Calculated properties

Calculations on rhombohedral Bi₃GaO₆ (space group R3, #146) with GGA-PBE yield a formation energy from the elements of -1.28 eV/atom.

Calculations on trigonal Al₂PAs (space group P3m1, #156) with GGA-PBEsol (remark: doubtful: it includes the strain energy of another functional's geometry) yield a formation energy from the elements of -0.49 eV/atom.

In the lab, Ge3N4 (phase not stated) shows a formation enthalpy of -61.9 kJ/mol (298 K). With GGA-PBE, we obtain for β-Ge₃N₄ (remark: doubtful: it includes the strain energy of another functional's geometry) a formation energy from the elements of -0.03 eV/atom.

Experiment gives Th3Si2 (P4/mbm) a formation enthalpy of -279.6 kJ/mol (298 K). With r²SCAN, we obtain for tetragonal Th₃Si₂ (space group P4/mbm, #127) a formation energy from the elements of -0.69 eV/atom.